Calculations on monoclinic (P21/c) ZrO2 with La on 6.25% of the cation sites and W on 3.12% of the cation sites (stress-free, one quasi-random Zr29La2WO64 cell) with HSE06 on r2SCAN+rVV10 geometries (remark: not checked against measurements) yield a calculated energy band gap (counting any defect levels) of 4.0 eV. With HSE06 on r2SCAN+rVV10 geometries, we obtain for layered hexagonal (held flat) ZnS with Ca on 16.7% of the cation sites (stress-free, one quasi-random Zn40Ca8S48 cell) (remark: this method missed its lab check) a calculated energy band gap (counting any defect levels) of 2.6 eV. Calculations on single-layer Al2O3 with an α-In2Se3-type structure (polar initial geometry, 4-coordinated metal lower and 6-coordinated metal upper, then relaxed) with r2SCAN (remark: not checked against measurements; another form is lower than the polar one; the conduction edge is a shallow state that may depend on the vacuum's width) yield a calculated energy band gap of 3.2 eV. With r2SCAN+rVV10, we obtain for antipolar o-HfO2 (Pbca) with 3.12% Be cation substitution compensated by 1.56% vacancies on the O sublattice (epitaxially strained to the (001) plane of the polar phase at 0% biaxial strain, in its own lowest-energy orientation, single Hf31BeO63 SQS) (remark: not checked against measurements) a calculated energy band gap (counting any defect levels) of 4.2 eV. Calculations on P21/c ZrO2 with Se substituting for 6.25% of the anions (no applied stress or strain, modeled with a Zr32O60Se4 cell) with HSE06 on r2SCAN+rVV10 geometries (remark: not checked against measurements) yield a calculated energy band gap (counting any defect levels) of 2.7 eV. Calculations on wurtzite AlN with Si on 2.08% of the cation sites and C on 2.08% of the anion sites (stress-free, one quasi-random Al47SiCN47 cell) with HSE06 on r2SCAN+rVV10 geometries (remark: this method missed its lab check) yield a calculated energy band gap (counting any defect levels) of 5.1 eV. With LDA, we obtain for AlN in the NaCl (B1) structure containing 4.17% strontium and 4.17% hafnium on the metal sites (unstressed, disorder represented by a single Al44Sr2Hf2N48 quasirandom cell) (remark: the same calculation in HSE06 missed its lab check) a calculated energy band gap (counting any defect levels) of 2.7 eV. Calculations on Na-Al co-doped wurtzite ZnO with 8.33% Na and 8.33% Al on the cation sites (σ = 0, Zn40Na4Al4O48 SQS (one configuration), lowest path found for P reversal of 48 f.u., no constraint on the path) with HSE06 on r2SCAN+rVV10 geometries yield a calculated energy band gap (at the transition state) of 2.6 eV. With HSE06 on r2SCAN+rVV10 geometries, we obtain for phosphorus-substituted Al0.75Sc0.25N in the wurtzite structure at an anion-site concentration of 4.17% (σ = 0, Al36Sc12P2N46 SQS (one configuration), lowest path found for P reversal of 48 f.u., no constraint on the path) a calculated energy band gap (at the transition state) of 3.7 eV. Calculations on t-phase Hf0.5Zr0.5O2 (space group P42/nmc) with 12.5 cation% Al and 6.25 cation% Mo (unstressed, disorder represented by a single Hf13Zr13Al4Mo2O64 quasirandom cell) with HSE06 on r2SCAN+rVV10 geometries (remark: not checked against measurements; the tetragonal cell is distorted, and is tetragonal only on average) yield a calculated energy band gap (counting any defect levels) of 3.5 eV. Calculations on 5L MoSe2 with layer sequence AbA–BcB–CaC–BcB–AbA (bottom to top) (registry given bottom first, anions in caps) with rev-vdW-DF2 (remark: not checked against measurements) yield a calculated energy band gap of 0.9 eV. With HSE06, we obtain for P42/nmc-phase HfO2 whose cation sites are 6.25% Li and whose O sites are 4.69% vacant, the vacancies compensating the dopant (unstressed, disorder represented by a single Hf30Li2O61 quasirandom cell) (remark: not checked against measurements; the tetragonal cell is distorted, and is tetragonal only on average) a calculated energy band gap (counting any defect levels) of 5.9 eV. Calculations on a bilayer of GaSe-type GaInS2 (S-Ga-In-S from the bottom) on SnS2 in AbC AbbA stacking (stacking listed bottom to top, anions in uppercase, layers strained to a common in-plane lattice constant) with HSE06 on r2SCAN+rVV10 geometries (remark: not checked against measurements) yield a calculated energy band gap of 1.7 eV. Calculations on rock salt Zn0.67Mg0.33O with S on 4.17% of the anion sites (unstressed, disorder represented by a single Zn32Mg16O46S2 quasirandom cell) with PBEsol (remark: the same calculation in HSE06 missed its lab check) yield a calculated energy band gap (counting any defect levels) of 1.5 eV. Calculations on Ca-doped wurtzite ZnS with Ca on 25% of cation sites (σ = 0, Zn36Ca12S48 SQS (one configuration), lowest path found for P reversal of 48 f.u., no constraint on the path) with HSE06 on r2SCAN+rVV10 geometries yield a calculated energy band gap (at the transition state) of 3.2 eV. Calculations on antipolar o-ZrO2 (Pbca) with 6.25% Sr cation substitution compensated by 3.12% vacancies on the O sublattice (epitaxially strained to the (111) plane of the polar phase at 0% biaxial strain, in its own lowest-energy orientation, single Zr30Sr2O62 SQS) with HSE06 on r2SCAN+rVV10 geometries (remark: not checked against measurements) yield a calculated energy band gap (counting any defect levels) of 5.3 eV. With HSE06 on r2SCAN+rVV10 geometries, we obtain for Hf0.5Zr0.5O2 (polar orthorhombic, No. 29) doped with La and Ta on 6.25% and 6.25% of the cation sites respectively ((001) film, -2% biaxial strain, one Hf14Zr14La2Ta2O64 SQS, lowest-barrier unconstrained switching path found, 32 f.u.) a calculated energy band gap (at the transition state) of 5.4 eV. With HSE06 on r2SCAN+rVV10 geometries, we obtain for polar orthorhombic (Pca21) Hf0.5Zr0.5O2 with Be on 3.12% of the cation sites and compensating vacancies on 1.56% of the O sites (clamped to the polar phase's (001) plane at 0% biaxial strain, in its own lowest orientation, one quasi-random Zr16Hf15BeO63 cell) (remark: not checked against measurements) a calculated energy band gap (counting any defect levels) of 5.4 eV. With HSE06 on r2SCAN+rVV10 geometries, we obtain for polar orthorhombic (Pca21) ZrO2 with Al on 3.12% of the cation sites and Cl on 1.56% of the anion sites (stress-free, one quasi-random Zr31AlO63Cl cell, uniform polarization reversal with the polar and spacer layers swapping roles) a calculated energy band gap (at the transition state) of 5.7 eV. Calculations on an antiparallel bilayer of GaSe-type AlS on GaS in AbbA BaaB stacking (stacking listed bottom to top, anions in uppercase, layers strained to a common in-plane lattice constant) with rev-vdW-DF2 (remark: not checked against measurements) yield a calculated energy band gap of 1.8 eV. With r2SCAN, we obtain for Hf0.75Zr0.25O2:Gd (6.25 cat%) in the monoclinic P21/c phase with compensating V_O on 1.56% of sites (unstressed, disorder represented by a single Hf23Zr7Gd2O63 quasirandom cell) (remark: not checked against measurements; 4f levels left out) a calculated energy band gap (counting any defect levels) of 4.3 eV. Calculations on wurtzite GaN with Zn on 16.7% of the cation sites and Ti on 16.7% of the cation sites ((0001) film at 0% biaxial strain, one quasi-random Ga32Zn8Ti8N48 cell, lowest unconstrained path found for polarization reversal in 48 formula units) with HSE06 on r2SCAN+rVV10 geometries yield a calculated energy band gap (at the transition state) of 2.3 eV. With HSE06 on r2SCAN+rVV10 geometries, we obtain for (Na, Al) co-doped layered hexagonal ZnO with 4.17% Na and 4.17% Al on the cation sites, layers held flat (unstressed, disorder represented by a single Zn44Na2Al2O48 quasirandom cell) (remark: this method missed its lab check) a calculated energy band gap (counting any defect levels) of 2.7 eV. With HSE06, we obtain for monoclinic (P21/c) HfO2 with Sc on 9.38% of the cation sites and V on 9.38% of the cation sites (stress-free, one quasi-random Hf26Sc3V3O64 cell) (remark: not checked against measurements) a calculated energy band gap (counting any defect levels) of 3.5 eV. With LDA, we obtain for a parallel bilayer of CdI2-type ZnCl2 on HfS2, strained to a common lattice, AbC AbC stacked (stacking listed bottom to top, anions in uppercase, layers strained to a common in-plane lattice constant) (remark: not checked against measurements) a calculated energy band gap of 0.8 eV. Calculations on (Mg, Ge) co-doped layered hexagonal GaN with 8.33% Mg and 8.33% Ge on the cation sites, layers held flat (unstressed, disorder represented by a single Ga40Mg4Ge4N48 quasirandom cell) with HSE06 on r2SCAN+rVV10 geometries (remark: this method missed its lab check) yield a calculated energy band gap (counting any defect levels) of 2.5 eV. With LDA, we obtain for (Be, Ti) co-doped layered hexagonal AlN with 16.7% Be and 16.7% Ti on the cation sites, layers held flat (unstressed, disorder represented by a single Al32Be8Ti8N48 quasirandom cell) (remark: the same calculation in HSE06 missed its lab check) a calculated energy band gap (counting any defect levels) of 0.3 eV. Calculations on ZnBr2 (CdI2 type) on SnSe2 as a parallel bilayer in the laterally shifted AbC BcA stacking (stacking listed bottom to top, anions in uppercase, layers strained to a common in-plane lattice constant) with HSE06 on r2SCAN+rVV10 geometries (remark: not checked against measurements) yield a calculated energy band gap of 1.4 eV. With HSE06 on r2SCAN+rVV10 geometries, we obtain for antipolar orthorhombic (Pbca) ZrO2 with Ce on 12.5% of the cation sites (clamped to the polar phase's (001) plane at 0% biaxial strain, in its own lowest orientation, one quasi-random Zr28Ce4O64 cell) (remark: not checked against measurements) a calculated energy band gap (counting any defect levels) of 4.0 eV. Calculations on w-AlN with 6.25% Si and 2.08% compensating vacancies on the cation sublattice ((0001) film, +3% biaxial strain, one Al44Si3N48 SQS, lowest-barrier unconstrained switching path found, 48 f.u.) with HSE06 on r2SCAN+rVV10 geometries yield a calculated energy band gap (at the transition state) of 4.0 eV. With PBEsol, we obtain for t-phase ZrO2 (space group P42/nmc) with 6.25 cation% Al and 6.25 cation% Ta (epitaxially strained to the (001) plane of the polar phase at 0% biaxial strain, in its own lowest-energy orientation, single Zr28Al2Ta2O64 SQS) (remark: not checked against measurements) a calculated energy band gap (counting any defect levels) of 3.8 eV. With HSE06 on r2SCAN+rVV10 geometries, we obtain for an anatase cell of 16 TiO2 units with 1 Mg and 1 W occupying Ti positions (lowest-energy ordering found, stress-free Pmm2 structure) (remark: not checked against measurements) a calculated energy band gap of 3.7 eV.